Calculated properties

| formula | symmetry | case | method | remark | result |
|---|---|---|---|---|---|
| GdV₀.₇₅Fe₀.₂₅O₃ | Pnma | randomly substituted solid solution | r²SCAN+U | - | formation energy -3.13 eV/atom |
| MgSnO3 | R3c | interstitial H | r²SCAN with HSE06 band edges | - | transition level above valence band (+1/0) 4.10 eV; transition level below conduction band (+1/0) 0.04 eV |
| Be₂Si₂AsP₃ | C2 | Al_{Be} center, in the growth that favours it most | r²SCAN with HSE06 band edges | - | formation energy with Fermi level at valence band top (charge +1) -0.51 eV; formation energy with Fermi level at valence band top (charge 0) 1.12 eV |
| MgIn2Sn | P4mm | (101) surface, ending in In over Sn and, on the other side, ending in In over Mg | r2SCAN | - | mean surface energy 0.46 J/m²; mean tensile surface stress averaged over directions 0.8 N/m |
| CaC₂ (calcium acetylide) | I4/mmm | (0 0 1) facet, top layer C, then Ca, from the bulk band edges | HSE06 | - | electron affinity 4.23 eV |
| AsTe | Fm-3m | (100) surface, ending in AsTe over AsTe | r²SCAN+rVV10 | - | outer atoms move out from slab middle (Te) -0.06 Å; outer atoms move out from slab middle (As) -0.13 Å |
| WMg₃O₆ | R3̄ | Cl_{O} center, site 18f at 0.02 0.2 0.4 | r²SCAN with HSE06 band edges | further charges may be stable | emission width at 300 K (hole capture at charge 0) 0.70 eV |
| Sr2YSbO6 | P21/c | Si on Sb's site, in the growth that favours it most | r²SCAN with HSE06 band edges | further charges may be stable | formation energy with Fermi level in mid gap 1.93 eV |